Simulation summary

According to LDA, hexagonal Cu1 Ru1 (space group P-6m2) has a density of states within about 0.2 eV of the Fermi level of 1.232 states/eV per atom and a mean Fermi velocity of 3.678 10⁵ m/s.
At the revPBE level, SiNb2N3 (space group P-3m1) shows a density of states within about 0.4 eV of the Fermi level of 0.333 states/eV per atom.
According to PBE, rhombohedral Co1 La2 Ni1 (space group R3m) (under 4 GPa pressure) has a lattice constant a of 3.978 Å, a lattice constant c of 20.42 Å, a density of 7.040 g/cm³, a mean distance to the nearest neighbour of 2.626 Å, a shortest distance from Ni to its first shell of neighbours of 2.297 Å and a longest distance from Ni to its first shell of neighbours of 2.297 Å.
At the PBEsol level, orthorhombic Ag1 O1 S1 Y1 (space group Pmm2) (constrained to the KYOS lattice) shows a mean distance to the nearest neighbour of 2.279 Å and a mean distance from the Ag site to its 4 nearest neighbours of 2.808 Å.
According to PET-OMAD-S (machine-learned potential), cubic Cu1 La1 (space group Pm-3m) has a volume of 23 Å³/atom.
According to HSEsol, Cu2InAlO4 (space group P-3m1) (-2% biaxial strain in the (10-10) plane) has a calculated smallest direct gap of 3.465 eV.
At the SevenNet-0 (machine-learned potential) level, monoclinic Ge7 Ni6 Pd2 Si1 (space group Pm) ((001) in-plane biaxial strain of -1%) shows a volume of 14 Å³/atom.
At the MACE-MPA-0 (machine-learned potential) level, rhombohedral Mg1 O3 Pb1 (space group R3c) shows a bulk modulus of 122 GPa.